First-principles data

lithium triniobate (LiNb3O8) (No. 15), at 300 K; r2SCAN meta-GGA; lattice thermal conductivity (a) 2.5 W/(m K); lattice thermal conductivity (b) 2.1 W/(m K); lattice thermal conductivity (c) 3.1 W/(m K)
scandium niobate (ScNbO4) (No. 12), at 300 K; r2SCAN meta-GGA; lattice thermal conductivity (a) 7.6 W/(m K); lattice thermal conductivity (b) 14 W/(m K); lattice thermal conductivity (c) 6.6 W/(m K)
tungsten sulfoselenide (WSeS) (No. 164), at 600 K; r²SCAN+rVV10; lattice thermal conductivity 35 W/(m K); isotopically pure lattice thermal conductivity 38 W/(m K); lattice thermal conductivity in 100 nm grains 16 W/(m K); lattice thermal diffusivity 17 mm²/s; isochoric heat capacity 2.08 MJ/(m³ K); heat capacity weighted anharmonic linewidth percent of frequency 0.40
Ba3Fe3TaSi2O14 (No. 150), at 600 K; r²SCAN+U; lattice thermal conductivity (a) 1.2 W/(m K); lattice thermal conductivity (b) 1.2 W/(m K); lattice thermal conductivity (c) 1.6 W/(m K)
WMoTeSe3 (No. 187), at 300 K; r²SCAN+rVV10; lattice thermal conductivity (a) 42 W/(m K); lattice thermal conductivity (b) 42 W/(m K); lattice thermal conductivity (c) 1.3 W/(m K)
K2GeSe3 (No. 2), at 300 K; r²SCAN+rVV10; lattice thermal conductivity (a) 0.66 W/(m K); lattice thermal conductivity (b) 0.64 W/(m K); lattice thermal conductivity (c) 0.68 W/(m K)
Ca2CuAlO5 (No. 46), at 300 K; r2SCAN meta-GGA; lattice thermal conductivity 4.3 W/(m K); isotopically pure lattice thermal conductivity 4.3 W/(m K); lattice thermal conductivity in 100 nm grains 3.4 W/(m K); lattice thermal diffusivity 1.6 mm²/s; isochoric heat capacity 2.75 MJ/(m³ K); heat capacity weighted anharmonic linewidth percent of frequency 2.6
Cs3AlGe2O7 (C2/c), at 300 K; r2SCAN meta-GGA; lattice thermal conductivity (a) 1.0 W/(m K); lattice thermal conductivity (b) 0.56 W/(m K); lattice thermal conductivity (c) 1.6 W/(m K)